Simulation summary

Al(Me-amd)(CH3)2 adsorbed on Al-terminated NiAl(100), Me-amd: N,N'-dimethylacetamidinate by detailed balance with unit sticking on optB88-vdW//rev-vdW-DF2 (remark: the same calculation in rev-vdW-DF2 missed its lab check on binding energies; some starts fell apart, so it may be short-lived) -> log10 k_des(200 °C) in s⁻¹ -11.3, log10 k_des(300 °C) in s⁻¹ -5.5, log10 k_des(400 °C) in s⁻¹ -1.5
InSb (F-43m) with Be on 6.25% of the In sites (9.0×10²⁰ cm⁻³), periodic array of neutral dopants, at the undoped r2SCAN+rVV10 lattice, no spin-orbit coupling by LAK on r2SCAN geometries (remark: the same calculation in HSE06 missed its lab check) -> increase in the optical gap ΔEg,opt 0.617 eV, hole conductivity effective mass 0.416 m_0, unscreened plasma frequency 1.73 eV
dinickel silicide (space group Pnma), vacancy-mediated migration of copper, Ni-site species + V_Ni pair, cell setting with b < a < c by RPBE on r2SCAN geometries (remark: not checked against measurements; activation energies built on it missed their lab check) -> Em along [010] 1.05 eV, upper-bound migration barrier for diffusion in the (100) plane 1.16 eV, upper bound on the barrier to 3D long-range migration, Em 1.27 eV, highest saddle-point energy for solute jumps, relative to the most stable solute–vacancy pair 1.05 eV
a-InGaO (In:Ga = 3:1), In atom (bonded to 6 O; 3.49 Å from the defect) at interstitial H (charge +1; as a hydroxyl; nearest metals In at 2.5 Å, In at 2.7 Å, In at 2.9 Å, In at 3.2 Å and In at 3.3 Å) by LAK on r2SCAN geometries (remark: such values missed their lab check, which had only other elements; a learned potential made the glass) -> ¹¹⁵In NMR quadrupolar coupling parameter C_Q 187 MHz
the gas-phase protolysis SiH3N(CH3)2 + HBr → SiH3Br + HN(CH3)2 by collision theory for hard spheres 5 Å across (remark: not checked against measurements; no saddle was found, and the real rate may be far lower) -> decadic logarithm of an upper limit on the reaction rate constant in cm³ per molecule per second at 100 °C in the high-pressure limit -9.5, decadic logarithm of an upper limit on the reaction rate constant in cm³ per molecule per second at 200 °C in the high-pressure limit -9.4, decadic logarithm of an upper limit on the reaction rate constant in cm³ per molecule per second at 300 °C in the high-pressure limit -9.4, decadic logarithm of an upper limit on the reaction rate constant in cm³ per molecule per second at 400 °C in the high-pressure limit -9.3
the gas-phase ligand exchange SiHBr3 + AlH3 → SiH2Br2 + AlH2Br by transition-state theory with Eckart tunneling on r2SCAN-D4//ωB97X-D3(BJ) (remark: not checked against measurements; overstated, as the saddle lies below the reactants) -> decadic logarithm of the reaction rate constant in cm³ per molecule per second at 100 °C in the high-pressure limit -13.2, decadic logarithm of the reaction rate constant in cm³ per molecule per second at 200 °C in the high-pressure limit -13.3, decadic logarithm of the reaction rate constant in cm³ per molecule per second at 300 °C in the high-pressure limit -13.3, decadic logarithm of the reaction rate constant in cm³ per molecule per second at 400 °C in the high-pressure limit -13.3
a-InZnO (In:Zn = 5:1), O atom (neighbours Zn at 1.98 Å (which has 4 O), In at 2.08 Å (5 O), In at 2.15 Å (6 O)), no defects, quench #3, broadening = 1 eV, energy calibrated to expt. ZnO peak by r2SCAN with a full core hole (remark: such values missed their lab check; a learned potential made the glass) -> O K-edge absorption threshold (taken at a cross-section of 0.25 Mb) 531.26 eV, O K-edge XAS centroid (528–548 eV) 538.33 eV, energy of the 1st of 3 peaks in the oxygen K-edge X-ray absorption spectrum 533.4 eV, position of the 2nd of 3 oxygen K-edge absorption peaks 536.9 eV, O K-edge XANES peak position (peak 3 of 3) 545.6 eV
gas-phase silylation Ti(N(CH3)2)2Cl2 + Si2H6 → Ti(N(CH3)2)2(SiH3)Cl + SiH3Cl by transition-state theory with Eckart tunneling on PW6B95-D3(BJ)//ωB97X-D3(BJ) (remark: not checked against measurements) -> decadic logarithm of the reaction rate constant in cm³ per molecule per second at 100 °C in the high-pressure limit -37.2, decadic logarithm of the reaction rate constant in cm³ per molecule per second at 200 °C in the high-pressure limit -32.8, decadic logarithm of the reaction rate constant in cm³ per molecule per second at 300 °C in the high-pressure limit -29.8, decadic logarithm of the reaction rate constant in cm³ per molecule per second at 400 °C in the high-pressure limit -27.7
aqueous Si(OH)2F-OSi(OH)3 + H3PO4 reaction (Si–O cleavage, SiO2 cluster model), 1 further explicit water, [etchant] = 1 M, associative path, not the lowest found by r2SCAN-D4/SMD//B3LYP-D4 (remark: this method missed its lab check) -> Gibbs free energy of activation ΔG‡ at 25 °C for the greatest climb from the reactants or any previously reached minimum 51.1 kJ mol⁻¹
bare rutile GeO2(110), ordered monolayer of the sulfonic acid C18H38O3S (R-SO3H → RSO3* + H*, R = octadecyl, H* on a surface anion), 3.74 molecules per nm², 2 per cell by r2SCAN+rVV10 on rev-vdW-DF2 geometries (remark: not checked against measurements; sensitive to the slab's thickness) -> average reaction energy per adsorbate (uncoated surface and gas as reference, negative = favourable) -3.74 eV
beta-silicon nitride, complex formed by a hafnium atom occupying a silicon lattice site and a nitrogen vacancy defect, most favourable atomic arrangement for each defect charge by hybrid DFT (HSE06) (remark: the supercell may bias an open shell's anisotropy; not checked against measurements) -> minimum principal component of the elastic dipole tensor for q = 0 (positive = expansive) 9.0 eV, intermediate eigenvalue of the elastic dipole tensor in charge state 0 (positive for lattice expansion) 10.6 eV, largest principal value of the elastic dipole tensor in charge state 0 (positive for lattice expansion) 11.7 eV
EtSH adsorbed on bare amorphous HfO2, undissociated, 0.84 molecules/nm² by r2SCAN+rVV10 (remark: not checked against measurements; one small patch, and a learned potential made the glass; at best metastable, as a reacted form is lower in r2SCAN+rVV10) -> Ead (negative values indicate attraction to the surface) -1.55 eV